formula & case & method & remark & ⁹¹Zr anisotropic hyperfine coupling constant b (A∥ = a + 2b) [MHz] \\
\hline
monoclinic ZrO$_2$ & point defect Cu$_\text{Zr}$, charge +1, spin 1, about C1 symmetry, nucleus: Zr with 7 O at 2.07 to 2.19 Å, 4.46 Å from the atom with the most spin & DD-PBE0 on HSE06 geometries & hardly checked against measurements for such a metal; a lower, rearranged state exists; the isotropic part lacks core polarization & -0.23 \\